Computed values

| Formula | Space group | Case | Theory | Distance H···O (to the nearest acceptor that the O-H faces) [Å] | Distance O···O (to the nearest acceptor that the O-H faces) [Å] | Angle O-H···O (to the nearest acceptor that the O-H faces) [degrees] |
|---|---|---|---|---|---|---|
| hexagonal La2O3 | P-3m1 | Al_La-H_i pair, charge +1, C1 but nearly Cs symmetry, atom: the defect's H, with 1 O and 3 La as neighbours | DFT-r2SCAN | 2.21 | 3 | 137 |